First-principles data

We ran G0W0 with the Bethe-Salpeter equation (from r²SCAN) on Bi₂SrO₆ (P3̄1m) and found that its lowest direct excitonic transition energy from G₀W₀ and the Bethe–Salpeter equation is 2.87 eV and its calculated excitonic binding energy entering the optical bandgap is 0.46 eV.